DFT results

compound	symmetry	case	measured	functional	result
Au2Si	P6_3/mmc, hexagonal	-	-	DFT (PBEsol)	density 14.03 g/cm³; mean distance to the nearest neighbour 2.684 Å; lattice constant a 4.455 Å; lattice constant c 5.814 Å; mean distance from the Si site to its 11 nearest neighbours 2.841 Å
fcc cobalt	-	under biaxial strain of -0.5% in the (110) plane	unstrained Co (fcc, Fm-3m): density 8.8 g/cm³ (298 K)	DFT (PBE)	density 9.079 g/cm³; mean distance to the nearest neighbour 2.472 Å; shortest distance from Co to its first shell of neighbours 2.472 Å; longest distance from Co to its first shell of neighbours 2.493 Å; strain normal to the (110) plane 0.345 %
SrBaTi2O6	Fm-3m, cubic	-	-	DFT (PBE)	density 5.489 g/cm³; mean distance to the nearest neighbour 2.155 Å; lattice constant a 7.959 Å; mean distance from the Ba site to its 8 nearest neighbours 2.814 Å
cubic potassium niobate	-	under biaxial strain of +2% in the (001) plane	unstrained KNbO3 (cubic perovskite, Pm-3m): density 4.634 g/cm³ (calculated from crystal structure)	DFT (PBEsol)	density 4.567 g/cm³; mean distance to the nearest neighbour 2.172 Å; shortest distance from Nb to its first shell of neighbours 1.979 Å; longest distance from Nb to its first shell of neighbours 2.033 Å; strain normal to the (001) plane -0.702 %
CrMoN2	P3m1, trigonal	P3m1 configuration, 19% heteroatomic pairs	-	DFT (PBE)	density 8.003 g/cm³; mean distance to the nearest neighbour 2.078 Å; lattice constant a 2.782 Å; lattice constant c 21.80 Å
In4AsN3	P-43m, cubic	-1.5% [001] uniaxial strain	-	DFT (PBE)	density 6.355 g/cm³; mean distance to the nearest neighbour 2.275 Å; shortest distance from As to its first shell of neighbours 2.515 Å; longest distance from As to its first shell of neighbours 2.515 Å; mean transverse strain 0.567 %
RuWN2	R-3m	-	-	DFT (PBEsol)	density 13.32 g/cm³; mean distance to the nearest neighbour 2.142 Å; lattice constant a 3.181 Å; lattice constant c 13.36 Å; mean distance from the Ru site to its 6 nearest neighbours 2.137 Å
Hf3Sb2S3	P-62m	-	-	DFT (PBEsol)	density 8.196 g/cm³; mean distance to the nearest neighbour 2.597 Å; lattice constant a 7.218 Å; lattice constant c 3.930 Å; mean distance from the Sb site to its 6 nearest neighbours 2.974 Å
FePtPd6	P4/mmm, tetragonal	-	-	DFT (PBEsol)	density 12.85 g/cm³; mean distance to the nearest neighbour 2.696 Å; lattice constant a 3.860 Å; lattice constant c 7.715 Å; mean distance from the Pd site to its 12 nearest neighbours 2.729 Å
Zr5CN4	I4/m, tetragonal	-	-	r2SCAN meta-GGA	density 7.091 g/cm³; lattice constant c 4.605 Å; mean distance from the Zr site to its 6 nearest neighbours 2.307 Å
Mg2Sn3O8	C2/m, monoclinic	-	-	DFT (PBEsol)	density 5.439 g/cm³; mean distance to the nearest neighbour 2.043 Å; lattice constant a 10.04 Å; lattice constant b 6.140 Å; lattice constant c 5.367 Å; β of the conventional cell 100.6 °
Cu3In5Al	P3m1, trigonal	-	-	DFT (PBEsol)	density 7.494 g/cm³; mean distance to the nearest neighbour 2.629 Å; mean distance from the Cu site to its 8 nearest neighbours 2.668 Å